formula & symmetry & system & functional & result \\
\hline
AgCl2Na & P3m1 & - & PBEsol & formation energy -1.13 eV/atom \\
Pd8SiTa3 & P-6m2 & - & SevenNet-0 (machine-learned potential) & lowest optical phonon at the zone centre (negative if imaginary) -53.91 cm⁻¹ \\
CN4Ta2W3 & P-6m2 & +1% biaxial strain in the (11-20) plane & r²SCAN & volume 10.8 Å³/atom \\
Bi2SSe2Sn & Imm2 & +1% uniaxial strain along [010] & PBE & longest distance from Sn to its first shell of neighbours 3.110 Å; mean transverse strain -0.170 % \\